DFT results

Calculations on TaSrNO2 [Ima2, No. 46] (-3% (001) biaxial strain) with LDA yield a theoretical band-gap energy of 0.9 eV. In the lab, unstrained TaSrNO2 (perovskite, I4/mcm) shows an optical gap of 2.2 eV (diffuse reflectance).